hydroxylated monoclinic HfO2(-111), with 2.3 terminal OH and 2.3 bridging OH per nm², recoil ejection of OH from the surface, kick along the outward normal to the group OH as a whole, which has 2 O-Hf bonds to the surface and whose O lies 1.22 Å below the highest atom, 1.31 nm² cell at 0 K, one trajectory after a recoil of 8.009 eV; r²SCAN molecular dynamics; restoring force on the OH group at t = 64.92 fs 0.35 eV/Å